First-principles data

Calculations on L12 Pt₃Sn (Pm-3m) with SCAN yield a density of electronic states g(E) within roughly 0.2 eV on either side of the Fermi level of 0.293 states/eV per atom and an average Fermi velocity of 3.455 10⁵ m/s. With LDA+SOC, we obtain for Ti₂SiGe (P2/m) (remark: doubtful) an average Fermi velocity of 3.323 10⁵ m/s.